First-principles data

| Compound | Space group | Functional | Theoretical E$_{gap}$ [eV] |
|---|---|---|---|
| Hf$_{2}$SrBa$_{2}$O$_{7}$ | #139 | PBE0 | 5.9 |
| CaYMn2O6 | Pmn21 | r²SCAN+U | 0.0 |
| MoSeI | #216 | HSE06 | 1.8 |
| ScLiSiO$_{4}$ | #63 | r²SCAN | 3.8 |
| AgAsF6 | R-3 | r²SCAN+U | 2.9 |
| Sn$_{4}$AuK$_{3}$ | #59 | HSE06 | 0.8 |
| PtLa$_{2}$N$_{2}$ | #139 | HSE06 | 0.2 |
| V$_{7}$Li$_{3}$O$_{10}$ | #1 | r²SCAN+U | 0.4 |
| K$_{3}$SbS$_{4}$ | #217 | G0W0 with spin-orbit coupling | 4.3 |
| BeNaAs | #194 | HSE06 | 2.0 |
| K2Ba4AuBi3 | I4/mmm | HSE06 | 0.9 |
| RbSnVSe4 | P21 | HSE06 | 1.8 |